Simulation summary

Crystal; Space group; Method; Remark; Result
La2Pd3AuSb4; P-4m2; r2SCAN; -; density of states at the Fermi level with spin-orbit coupling 0.33 per eV per atom
La₂NbO₅; Pnma, orthorhombic; r2SCAN; -; DOS at the Fermi level 0.17 per eV per atom
Cs₂Ag₂US₄; C2/m, monoclinic; r2SCAN+rVV10; -; "energy above the convex hull 0.0 meV per atom; cohesive energy E_c 4.17 eV atom⁻¹; calculated density 5.83 g/cm3; formation energy per atom including spin-orbit coupling -1.249 eV atom⁻¹"
MgAl2; Fd-3m; r2SCAN; -; "shear modulus of elasticity 35.7 GPa; Young's modulus 91.4 GPa; ν 0.28; calculated density 2.36 g/cm3; B 69.3 GPa; elastic anisotropy index Aᵁ 0.12"
BaSi7P10; P1; r2SCAN + SOC; -; "spin splitting of the valence band 1 meV; conduction-band spin splitting Δ_c 0.00 meV"
ZrCo₂B₂; P2₁/m, monoclinic; r2SCAN; -; "average QTAIM charge of Zr 1.79 e; average QTAIM charge of Co -0.31 e; average QTAIM charge of B -0.59 e"
Rb₃AlF₆; C2/m, monoclinic; r2SCAN; -; enthalpy of formation -3.4 eV atom⁻¹
VMoIrSi; F-43m, cubic; r2SCAN; -; "V 3d partial density of states at the Fermi level per eV per V atom 0.35; Mo 4d partial density of states at the Fermi level per eV per Mo atom 0.30; Ir 5d partial density of states at the Fermi level per eV per Ir atom 0.23; Si 3p partial density of states at the Fermi level per eV per Si atom 0.022"
ThICl; P21/m; r2SCAN+rVV10; -; "average Bader volume of Th 25.9 Å^3; average Bader volume of I 40.3 Å^3; average Bader volume of Cl 28.0 Å^3"
Y₂W₂Si₂C; C2/m, monoclinic; r2SCAN; -; "Y 4d partial density of states at the Fermi level per eV per Y atom 0.27; W 5d partial density of states at the Fermi level per eV per W atom 0.46; Si 3p partial density of states at the Fermi level per eV per Si atom 0.070; C 2p partial density of states at the Fermi level per eV per C atom 0.049"
PtTiSe₄; P2/m, monoclinic; r2SCAN+rVV10; -; "5d-projected electron count per Pt site in the occupied bands 8.4; centroid of the occupied Pt 5d PDOS (E_VBM = 0) -4.37 eV; 3d-projected electron count per Ti site in the occupied bands 2.6; centroid of the occupied Ti 3d PDOS (E_VBM = 0) -3.07 eV; 4p-projected electron count per Se site in the occupied bands 4.4; centroid of the occupied Se 4p PDOS (E_VBM = 0) -3.27 eV"
LiNbO3-type PbZnO₃; -; r2SCAN; -; "V_zz(Pb) 10.3 ×10²¹ V/m²; Pb-site field-gradient asymmetry parameter 0.00; V_zz(Zn) 3.13 ×10²¹ V/m²; Zn-site field-gradient asymmetry parameter 0.00; magnitude of the Zn quadrupole coupling constant 9.22 MHz; highest pure quadrupole resonance frequency of zinc 2.77 MHz"
RhPt₄Zn₅; P4/mmm, tetragonal; r2SCAN; -; "density of states at the Fermi level with spin-orbit coupling 0.29 per eV per atom; spin-orbit-corrected cohesive energy E_coh 3.87 eV atom⁻¹"
MnSnTeO₆; P-31c, trigonal; r2SCAN+U; -; effective mass of electrons 0.34 m0
orthorhombic MnCoSi; Pnma; r2SCAN; -; "abs. cross section per particle volume (small sphere in water, 400–700 nm) 14 μm²/μm³; abs. cross section per particle volume (small sphere in water, 700–1350 nm) 3.8 μm²/μm³"
InVF₆; P-31c, trigonal; r2SCAN+U; -; "5s-projected electron count per In site in the occupied bands 0.4; centroid of the occupied In 5s PDOS (E_VBM = 0) -7.47 eV; 5p-projected electron count per In site in the occupied bands 0.5; centroid of the occupied In 5p PDOS (E_VBM = 0) -5.80 eV; 3d-projected electron count per V site in the occupied bands 2.9; centroid of the occupied V 3d PDOS (E_VBM = 0) -2.23 eV"
Mg₂Pd₂Au; C2/m, monoclinic; r2SCAN; -; resistivity–mean free path product along the worst axis 12.3 ×10⁻¹⁶ Ω m²
YScPdCu; F-43m, cubic; r2SCAN; -; "abs. cross section per particle volume (small sphere in water, 400–700 nm) 32 μm²/μm³; abs. cross section per particle volume (small sphere in water, 700–1350 nm) 8.3 μm²/μm³"
AgPuTiS₄; Imma, orthorhombic; r2SCAN; -; "4d-projected electron count per Ag site in the occupied bands 9.8; occupied Ag 4d band center relative to the Fermi level -4.03 eV; 6d-projected electron count per Pu site in the occupied bands 2.2; 5f-projected electron count per Pu site in the occupied bands 5.3; occupied Pu 5f band center relative to the Fermi level -1.12 eV; 3d-projected electron count per Ti site in the occupied bands 2.6"
caustic potash; Cmc2₁, orthorhombic; r2SCAN; -; "hole effective mass along a 1.5 m0; c-axis hole effective mass 2.7 m0"
MgPtAl₃; P2₁/m, monoclinic; r2SCAN; -; "C44 59.1 GPa; C55 40.4 GPa; C66 50.2 GPa; C15 -3.9 GPa; C25 -8.2 GPa; C35 18.8 GPa"
Sc₂TiNi₃; Immm, orthorhombic; r2SCAN; -; "shortest Ti–Ni bond length 2.42 angstrom; shortest Sc–Ni bond length 2.66 angstrom"
H6Si2O; P212121; r2SCAN+rVV10; -; "shortest H–Si bond length 1.48 angstrom; shortest Si–O bond length 1.64 angstrom"
Mo₂CuGa₅; P-4m2, tetragonal; r2SCAN; metallic, and in good metals electrons carry most of the heat; "Pugh's ratio B/G 1.59; v_l 5.83 km/s; transverse sound velocity 3.40 km/s; average sound velocity 3.78 km/s; Debye temperature 461 K; κ_L,min 1.2 W/(m K)"
YPaN2Te; I4mm; r2SCAN; -; "ab-plane hole mass 0.35 m0; c-axis hole effective mass 1.0 m0"
neptunium(IV) selenite; P2₁/c, monoclinic; r2SCAN; -; "m_e* (DOS) 6.4 m0; effective density of states in the conduction band at 300 K 4e+20 per cm³; separation between the lowest conduction band and the next one of the same spin 0.00 eV; spin splitting between the conduction band edges 0.89 eV; hole effective mass m_p* 14 m0; hole DOS mass m_dh 7.4 m0"
CaScAlSiO₆; P2₁/c, monoclinic; HSE06; -; "calculated direct gap E_g^dir 7.02 eV; calculated E_g (with SOC) 6.95 eV"
Ba₂Mg₁₂Si₇; P-6, hexagonal; r2SCAN; -; volume per atom 22 Å3/atom
La₇ReCl₁₂; R-3, rhombohedral; r2SCAN+rVV10 shifted to the HSE06 gap; -; "ordinary refractive index at 589 nm 2.56; refractive index for 589 nm light polarised parallel to the c-axis 2.23"
KGeAsSe₃; P2₁/m, monoclinic; r2SCAN+rVV10; -; "m_h* (∥ b) 0.23 m0; effective hole mass 9° away from the [101] direction 1.3 m0; effective hole mass 5° away from the [10−1] direction 3.2 m0"
Cu2MnO5; C2/m; r2SCAN+U; -; "energy above the convex hull 192 meV per atom; calculated density 4.25 g/cm3"
RhPt₆Zn; P4/mmm, tetragonal; r2SCAN; -; "unscreened plasma energy of the conduction electrons 5.57 eV; minimum principal-axis bare plasma energy ħω_p,min 4.86 eV; quasi-static Q_LSPR (−ε_1/ε_2) at 633 nm 0.70; solar absorptivity of the opaque material 27 %; visible light transmittance of a 10 nm film 16 %; bandwidth of hyperbolic dispersion 0.00 eV"